Calculated properties

- the gas-phase reaction SiMe3(tBu) → SiHMe3 + Me2C=CH2: ωB97M-V//PBE0-D3(BJ) (remark: not checked against measurements) activation enthalpy at 298 K (one step) 378.3 kJ/mol, Gibbs energy of activation at 298 K and 1 bar (one step) 376 kJ/mol, Gibbs energy of activation at 500 K and 1 bar (one step) 375 kJ/mol, Gibbs energy of activation at 700 K and 1 bar (one step) 375 kJ/mol
- gaseous Cu(Me-amd), 10 Pa in 100 Pa of N2, Me-amd: N,N'-dimethylacetamidinate: unimolecular rate theory on ωB97M(2)//PBE0-D3(BJ) (remark: the same calculation in ωB97M-V missed its lab check on main-group rates; the vapour is mostly oligomers, which may decompose faster; faster routes may be missing) log10 of an upper bound on the total one-step unimolecular decomposition rate by way of monomers in s⁻¹ (100 °C) -29.8, log10 of an upper bound on the total one-step unimolecular decomposition rate by way of monomers in s⁻¹ (200 °C) -18.2, log10 of an upper bound on the total one-step unimolecular decomposition rate by way of monomers in s⁻¹ (300 °C) -10.7, log10 of an upper bound on the total one-step unimolecular decomposition rate by way of monomers in s⁻¹ (400 °C) -5.7, temperature at which an upper bound on the total one-step unimolecular decomposition rate by way of monomers reaches 0.01 s⁻¹ 510 °C
- product complex of the gas-phase silylation Al(CH3CH(CH3)O)(CH3)2 + SiH4 → Al(SiH3)(CH3)2 + CH3CH(CH3)OH, singlet: ωB97M-V//ωB97X-D3(BJ) (remark: not checked against measurements) enthalpy at 298 K relative to the separated reactants 52.4 kJ/mol
- reaction Ru(Me-amd)2(CO)2* + O* → Ru(Me-amd)(CO)2* + CH3NC(CH3)(O)NCH3* on Ru(10-15), Me-amd: N,N'-dimethylacetamidinate: rev-vdW-DF2 (remark: this method puts whole depositions too far uphill) reaction energy (each species adsorbed separately) -0.19 eV
- gaseous GeO, name: germanium monoxide: ωB97M-V//ωB97X-D3(BJ) vertical ionization energy 11.07 eV
- CCHCHCC adsorbate on Mo(111): r2SCAN+rVV10//rev-vdW-DF2 (remark: the same calculation in rev-vdW-DF2 missed its lab check) formation energy (against CH4(g) and H2(g)) 4.87 eV
- a-Si₃N₄ surface model with 4.3 NH₂ sites and 4.3 NH sites per nm², etch step (*N)3SiF + HF(g) + NH3(g) → (*N)2SiF2 + *NH + NH3(g) (HF breaking the Si-N back bond, with NH3 as the proton's relay), at the Si that starts bonded to F at 1.60, N at 1.73, N at 1.76 and N at 1.78 Å, whose 1.73 Å bond breaks, 1.16 nm² cell: r2SCAN+rVV10 (remark: one patch of a glass that a learned potential made; one site of one small amorphous model; other bonds change too; the surface is metastable, as it has a lower form) zero-point correction to the activation barrier (from the adsorbed state) 0.02 eV, zero-point correction to the transition-state energy (relative to the separated reactants) 0.17 eV
- fragmentation of gaseous As(OH)₂ into As(OH) and OH⁻ upon electron capture: PBE0-D3(BJ)//ωB97X-D3(BJ) (remark: not checked against measurements) thermochemical threshold energy at 0 K 1.88 eV
- atomic I adlayer on Cu(111), 0.9 nm² cell: RPBE//rev-vdW-DF2 mean formation energy per adsorbate (1.1 per nm², against I2(g)) -1.23 eV, mean formation energy per adsorbate (2.2 per nm², against I2(g)) -1.24 eV, mean formation energy per adsorbate (3.3 per nm², against I2(g)) -1.23 eV, mean formation energy per adsorbate (4.4 per nm², against I2(g)) -1.22 eV, mean formation energy per adsorbate (5.5 per nm², against I2(g)) -1.06 eV, mean formation energy per adsorbate (6.7 per nm², against I2(g)) -0.86 eV
- 180° domain wall of (110) orientation in ZrO₂ in its polar orthorhombic Pca2_1 structure, with the tetragonal pattern reversed and the polar layers shifted by half a cell: HSE06 on r2SCAN+rVV10 geometries (remark: not checked against measurements) calculated band gap (of a single domain, on the supercell's k-mesh) 5.6 eV, calculated band gap (with the walls, on the supercell's k-mesh) 5.3 eV, valence band edge relative to a single domain's 0.18 eV, conduction band edge relative to a single domain's -0.05 eV
- gas-phase ion-pair formation e⁻ + HfCpMe → HfMe⁺ + Cp⁻ + e⁻: PBE0-D3(BJ)//ωB97X-D3(BJ) (remark: not checked against measurements) thermochemical threshold energy at 0 K 8.99 eV
- clean (11-20) AlN, reaction AlCH3(g) → AlCH3* (adsorption of a growth species), 1.07 nm² cell: r2SCAN+rVV10 (remark: not checked against measurements) adsorption energy (negative if bound) -3.14 eV
- XeF₂/amorphous InGaZnO₄ adsorption system with a bare substrate, coverage 0.86 per nm², intact: r2SCAN+rVV10 (remark: one small patch, and a learned potential made the glass; at best metastable, as a reacted form is lower in r2SCAN+rVV10) shortest bond from adsorbate F to surface In 2.38 Å, shortest bond from adsorbate F to surface Ga 2.12 Å, largest change in Xe-F bond length on adsorption 0.050 Å
- cubic magnesium monoxide in #225, recoil event initiated on the magnesium sublattice, bonded to 6 O, 184-atom cell at 0 K, kicked about 3° off [100], 3° from pointing at a bonded neighbour, on a line that passes 0.1 Å from the O atom 2.1 Å ahead, one trajectory after a recoil of 117 eV: PBEsol on r2SCAN geometries (remark: not checked against measurements) energy stored in the relaxed damage 9.73 eV
- amorphous SiO₂ with 4.1 OH/nm², reaction [C7H17NO2Si]H* + MoO2Cl2 → [C7H17NO2Si]MoO2Cl* + HCl at a full inhibitor layer of (3-aminopropyl)triethoxysilane (bound by APTES + H* → SiC7H18NO2* + C2H6O; 1.4 per nm²), 1.45 nm² cell, gas at 10 Pa: transition-state theory on ωB97M-V//r2SCAN+rVV10 (remark: not checked against measurements; one patch of a glass that a learned potential made; the slab has a lower form; with estimated vibrations) log10 of the rate constant of the reaction from the adsorbed state in s⁻¹ (400 °C) 3.9
- amorphous Si₂N₂O (1.7 NH₂/nm², 3.4 OH/nm², 3.4 NH/nm²), reaction O-H* + AsH3 → O-AsH2* + H2, 1.18 nm² cell: r2SCAN+rVV10 (remark: this method missed its lab check on barriers; its edge-sharing tetrahedra may be unusually reactive; one patch of a glass that a learned potential made; the slab has a lower form) activation barrier (from the adsorbed state) 2.45 eV, transition-state energy (relative to the separated reactants) 2.13 eV
- amorphous Al₂O₃ with 7.2 OH/nm², reaction O-H* + SiH3(nBu) → O-SiH2(nBu)* + H2 (SiH3(nBu) = butylsilane), 1.11 nm² cell: ωB97M-V//r2SCAN+rVV10 (remark: r2SCAN+rVV10 missed its lab check on barriers; a higher saddle may lie on the way; one patch of a glass that a learned potential made; the slab has a lower form) transition-state energy (relative to the separated reactants) 0.22 eV
- reaction Pt(CH3)2(cod)* → Pt(CH3)(cod)* + CH3* on Si-terminated PtSi(011) (axes b < a < c), cod: 1,5-cyclooctadiene: r2SCAN+rVV10//rev-vdW-DF2 (remark: this method puts whole depositions too far uphill) reaction energy (each species adsorbed separately) -1.63 eV
- gas-phase dissociation SnMeF2⁺ → SnMeF + F⁺: ωB97M-V//ωB97X-D3(BJ) (remark: not checked against measurements) dissociation energy at 0 K 12.64 eV
- cubic yttrium(III) oxide in #206, Sb_Y center, charge 0, on the Y site with 6 O at 2.28 Å, atom: Sb with 6 O at 2.14 to 2.52 Å, part of the defect: HSE06 ΔSCF on r2SCAN geometries (remark: such values missed their lab check, which had only other elements) core-level Sb 3d binding-energy shift (relative to Sb on Y's site at charge +2) -1.46 eV
- the gas-phase dissociation Hf(NMe2)2(OMe)⁺ → Hf(NMe2)(OMe)⁺ + NMe2: ωB97M-V//ωB97X-D3(BJ) (remark: not checked against measurements) dissociation energy at 0 K 4.20 eV
- cubic SrTiO3 in Pm-3m, H on O's site, with the pure elements as reservoirs: HSE06 (remark: not checked against measurements) formation energy with Fermi level in mid gap 2.54 eV, most stable charge with Fermi level in mid gap 1 e, formation energy with Fermi level at valence band top (charge +1) 0.87 eV
- gas-phase dissociative electron attachment e⁻ + Al(vinyl)Cl → Al(vinyl)⁻ + Cl: CCSD(T)//ωB97X-D3(BJ) (remark: not checked against measurements) thermochemical threshold energy at 0 K 3.38 eV
- gaseous acac, name: the neutral radical of the acetylacetonato ligand: ωB97M-V without VV10//ωB97X-D3(BJ) dipole moment 2.44 D